Computed values

At the PBEsol on HSE06 geometries level, C on O's site next to La on Al's site in alpha-Al2O3 [R-3c] (charge -1, spin 1/2, about C1 symmetry) shows a net spin on all the Al atoms of 0.04 electrons, a net spin on all the C atoms of 0.70 electrons, a net spin on all the La atoms of 0.10 electrons and a net spin on all the O atoms of 0.16 electrons. At the DFT-r2SCAN level, an O vacancy with added H and F near the interface of SiO2 on Si0.75Ge0.25(001) strained to Si (0.3 Å into the Si0.75Ge0.25 from interface 1) (remark: one site in one model; one charge is only metastable; the same calculation in HSE06 missed its lab check) shows a transition level above valence band of Si0.75Ge0.25 (+2/0) of -0.89 eV and a transition level above valence band of Si0.75Ge0.25 (+1/0) of -2.06 eV.